Simulation summary

With PBEsol ΔSCF on r2SCAN+rVV10 geometries, we obtain for a C atom (in C6H16HfN2; bonded to 2 H, N and C; one of 2 alike) of the adsorbed product of the step O-H* + O-Hf(NEtMe)3* → (O)2Hf(NEtMe)2* + HNEtMe (earlier: Hf(NEtMe)4 binds at O-H and loses NEtMe as HNEtMe) on amorphous Ta2O5 with 4.7 OH per nm² (coverage 0.79 per nm²) (remark: its lab check passed, but had no case like this; one small patch, and a learned potential made the glass; the surface is metastable, as it has a lower form; the product may have lower forms) an E$_{B}$(C 1s) (adsorbate-free surface E$_{vac}$ = 0, calibrated to one experimental line) of 290.37 eV. Calculations on an Si2N• center near the Si$_{3}$N$_{4}$/Si(001) interface (1.6 Å into the amorphous Si3N4 from interface 1, total charge 0, reaction: N-H → bare N + H in a nearby bond) with r²SCAN (remark: one path at one site in one model; the bonds that change differ from those named; the products have a lower arrangement; not checked against measurements) yield an E$_{TS}$ − E$_{FS}$ of 0.62 eV and a reaction energy of 1.65 eV. With HSE06 on r2SCAN geometries, we obtain for an O atom (bonded to 3 In; to 4 In without the defect; 3.35 Å from the defect) at an O vacancy holding one H (charge +1; as H on metal; the missing O was bonded to 4 In; nearest metals In at 2.3 Å, In at 2.4 Å, In at 2.5 Å, In at 2.6 Å and In at 3.5 Å) in a-In$_{2}$O$_{3}$ (remark: such values missed their lab check; a learned potential made the glass) a ¹⁷O quadrupolar coupling constant C_Q of 5.60 MHz. Calculations on the formation of solid ZrSi$_{2}$ via 3 ZrI$_{4}$(g) + 2 SiCl$_{4}$(g) + 6 H$_{2}$(g) → ZrSi$_{2}$(s) + 2 ZrCl$_{4}$(g) + 12 HI(g) with rev-vdW-DF2 (remark: this method missed its lab check, putting depositions too far uphill) yield an electronic energy of reaction of 8.09 eV, a thermodynamic driving force as ΔG of reaction at 200 °C, each gas at 1 bar of 5.42 eV, a thermodynamic driving force as ΔG of reaction at 300 °C, each gas at 1 bar of 4.94 eV and a thermodynamic driving force as ΔG of reaction at 400 °C, each gas at 1 bar of 4.47 eV. With HSE, we obtain for rhodium substituting for boron in c-BN (remark: less sure for a partly filled d or f shell; the host's gap may be too narrow) a trap level E$_{t}$ − E$_{v}$ (−1/−2) of 5.41 eV and a trap depth E$_{c}$ − E$_{t}$ (−1/−2) of 0.38 eV. Calculations on the 10 non-hydroxyl O atoms (those within 4 Å of the defect) at interstitial H (charge +1; as a hydroxyl; nearest metals Ga at 2.4 Å, In at 2.6 Å, In at 2.7 Å, In at 3.4 Å and In at 3.6 Å) in amorphous In-Ga mixed oxide with a molar In-to-Ga ratio of 3:1 with r²SCAN (remark: not checked against measurements; a learned potential made the glass; without the cell's charged background, about 0.2 eV higher per unit of positive charge) yield a mean O 1s binding energy shift in the initial-state approximation, relative to the same atoms without the defect of 0.18 eV. Calculations on the manganese-arsenic pair (Mn$_{\mathrm{Ga}}$–As$_{\mathrm{N}}$) in α-GaN (charge +1, spin 3/2, about Cs symmetry, nucleus: N with 1 Mn at 1.90 Å and 3 Ga at 1.98 Å, 1.9 Å from the atom with the most spin) with HSE yield a smallest-magnitude principal value of the ¹⁴N hyperfine tensor of -1.99 MHz, a principal component of A(¹⁴N) with the second-largest magnitude of -2.41 MHz, a ¹⁴N HFC tensor principal value of greatest magnitude of -10.6 MHz and a core-polarization contribution to the ¹⁴N isotropic hyperfine coupling constant of 2.05 MHz. With r2SCAN with a full core hole, we obtain for an O atom (of a hydroxyl; neighbours Zn at 1.97 Å (which has 4 O), Zn at 2.04 Å (4 O), Zn at 2.12 Å (5 O); H at 0.987 Å; 0.99 Å from the defect) at interstitial H (charge +1; as a hydroxyl; nearest metals Zn at 2.4 Å, Zn at 2.4 Å, Zn at 2.5 Å, Zn at 2.5 Å and Zn at 2.7 Å) in amorphous Ga-Zn mixed oxide with a molar Ga-to-Zn ratio of 1:5 (remark: such values missed their lab check; a learned potential made the glass) an O K-edge NEXAFS onset shift referenced to the same atom without the defect of 1.73 eV and a centre-of-gravity shift of the O K-edge absorption spectrum with respect to the same atom in the defect-free cell of 0.62 eV. With HSE, we obtain for the hydrogen-magnesium pair (H$_{\mathrm{i}}$–Mg$_{\mathrm{C}}$) in cubic diamond (C) (charge 0, spin 1/2, about Cs symmetry, nucleus: C with 4 C at 1.50 to 1.60 Å and 1 Mg at 2.01 Å, 1.53 Å from the atom with the most spin, mean of 2 alike) a carbon-13 contact hyperfine coupling of -10.1 MHz, an axial component b of the carbon-13 hyperfine tensor (A∥ = a + 2b) of 1.45 MHz, a N↑ − N↓ in the atom's Voronoi cell of 0.001 electrons, a site-projected net spin of s character (PAW sphere) of -0.002 electrons and a spin-up minus spin-down p occupation in the atom's PAW sphere of -0.003 electrons. Calculations on a free-standing 1.12 nm thick (10-10) film of MoP (P-6m2) (8 atomic layers, unlike faces with the top one P-terminated, with 9.7 O atoms/nm² adsorbed in an ordered layer on the top face, 300 K, current along [1-210]) with RPBE on rescaled r2SCAN geometries (remark: not checked against measurements) yield a G$_{ball}$/W (ΔE$_{F}$ = -0.2 eV) of 6.85 G₀/nm, a G$_{ball}$/W (ΔE$_{F}$ = -0.1 eV) of 7.04 G₀/nm, a G$_{ball}$/W (ΔE$_{F}$ = +0.1 eV) of 7.27 G₀/nm and a G$_{ball}$/W (ΔE$_{F}$ = +0.2 eV) of 7.19 G₀/nm. With optB86b-vdW on r2SCAN geometries, we obtain for vacancy-assisted potassium migration in NbSi$_{2}$ (P6$_{2}$22, #180) (on Si's site, paired with a vacancy of Si) (remark: not checked against measurements) a solute–vacancy binding energy (positive = attractive) of 1.92 eV. Calculations on atomic C adsorbed on Si-terminated tetragonal WSi2(112) precovered with 14.5 Si per nm² (1.24 nm² cell) with r2SCAN+rVV10//rev-vdW-DF2 (remark: the same calculation in rev-vdW-DF2 missed its lab check on clean surfaces; the search may have missed a lower arrangement of the layer) yield a reaction energy of formation from gaseous CH$_{4}$ and gaseous H$_{2}$ of 0.86 eV. With r2SCAN+rVV10, we obtain for polar orthorhombic (Pca21) Hf$_{0.5}$Zr$_{0.5}$O$_{2}$ with Sr on 6.25% of the cation sites and compensating vacancies on 3.12% of the O sites ((001) film at 0% biaxial strain, one quasi-random Hf15Zr15Sr2O62 cell, uniform polarization reversal with oxygen crossing the cation planes, through Pbcm) a volume per cation site (TS) of 33.47 Å³ and a calculated band-gap energy (at the transition state) of 3.97 eV. Calculations on the band of the rock of CH2 bonded to C and N (mixed with the rock of CH3 bonded to C; the lower in wavenumber of 2 such; 2 modes per cell) at the reacting site before the step O-H* + (O)2Hf(NEtMe)2* → (O)3Hf(NEtMe)* + HNEtMe (earlier: Hf(NEtMe)4 binds at O-H and loses NEtMe as HNEtMe, then the grafted group loses NEtMe as HNEtMe to another O-H) on OH-terminated amorphous SiO$_{2}$ (4.1 OH nm⁻²) (1.5 nm² cell) with GGA-PBEsol (remark: such values missed their lab check in r2SCAN+rVV10; one small patch, and a learned potential made the glass) yield an ω$_{harm}$ (intensity-weighted mean) of 769 cm-1. With rev-vdW-DF2, we obtain for OH on CH$_{2}$CHCH$_{2}$-precovered Mo(321) (2.7 CH$_{2}$CHCH$_{2}$/nm²) (1.11 nm² cell) a shortest O–Mo bond length between adsorbate and surface of 2.12 Å and a d(O–H) in the adsorbate of 0.97 Å. With r2SCAN with HSE06 band edges, we obtain for nitrogen substituting for phosphorus in ordered In$_{0.25}$Al$_{0.75}$P (P$\bar{4}$3m, #215) (an ordered alloy, in the growth that favours it most, with chemical potentials relative to the elements of -1.76 eV for N and 0 eV for P) (remark: not checked against measurements) a defect formation energy at the valence band maximum (q = 0) of 2.08 eV, a defect formation energy at the valence band maximum (q = -2) of 7.53 eV and a ΔH$_{f}$ (E$_{F}$ = E$_{VBM}$ + E$_{g}$/2) of 2.08 eV.